Computed values

When a Zn atom (bonded to 4 O; 3.56 Å from the defect) at an O vacancy holding one H (charge -1; as H on metal; the missing O was bonded to 1 Ga and 3 Zn; nearest metals Ga at 1.6 Å, Zn at 1.7 Å, Zn at 2.1 Å, Zn at 2.2 Å and Zn at 3.0 Å) in amorphous gallium-zinc oxide (1:5 Ga:Zn) is calculated with HSE06 on r2SCAN geometries (remark: such values missed their lab check; a learned potential made the glass; it may ionize in a larger cell; metals trap two of the electrons, and in HSE06 such forms are almost never as stable as charge +1), the quadrupole coupling C_Q of ⁶⁷Zn is 34.1 MHz.